Calculated properties

[DFT (r2SCAN)] cubic ZnRhHfSc in F-43m, point defect Hf_Zn⁰, 32-atom cell: avg. 1NN radial relaxation around the defect (+ outward, − inward) = 0.039 Å, largest displacement magnitude among host-lattice atoms = 0.059 Å
[rVV10] trigonal Al₄Ga₄Te₃Se₅ in P3m1, point defect P_Se (site 2 of 5), 1 in 20: ΔE_sub = 1.23 eV
[HSE12s] tetragonal Sc₅SiTe₄ in I4/m, (100) slab, 18.2 Å film: calculated band gap = 0.00 eV
[MVS] rhombohedral Tl₂Pd₃S₂ in R-3m, point defect S_Tl⁰ (6-fold site), 28-atom cell: near-Fermi-level density of states (DOS, window half-width ≈ 0.4 eV) = 0.526 states/eV per atom
[DFT (LDA)] Ta5W in P4/mmm, (110) surface, 6.9 Å film (remark: doubtful: it includes the strain energy of another functional's geometry): surface formation energy = 3.11 J/m^2
[DFT (r2SCAN)] tetragonal ZnCd₆MgSe₈ in I-4m2, point defect Sb_Se (next to 3 Cd and 1 Mg), 1 in 16: average distance from the impurity site to the 4 nearest atoms = 2.759 Å, change in cell volume per atom = 1.396 %
[DFT (PBEsol)] monoclinic Ni₂Rh₈RuFe in Cm: near-Fermi-level density of states (DOS, window half-width ≈ 0.4 eV) = 1.399 states/eV per atom, spin polarization near E_F = 4.21 %, largest atomic spin magnetic moment = 2.899 μ_B, energy relative to the composition-weighted average of RuRh₄Ni and FeRh₄Ni in their Amm2 forms = -3.260 meV per atom
[r2SCAN+SOC] monoclinic Mo₈W₂Ta in C2/m, (110) slab, 12.4 Å film: electron work function = 4.02 eV